Formula, Symmetry, Case, Functional, Remark, Shortest Cu–neighbor distance in the first coordination shell [Å], Longest center-to-vertex distance in the Cu coordination polyhedron [Å]
Cu4AgAl5, P4/mmm, "+2.4% uniaxial strain along [110], other dimensions held", DFT (r2SCAN), "doubtful: the k-mesh, or the interpolation on it, may be too coarse", 2.556, 2.856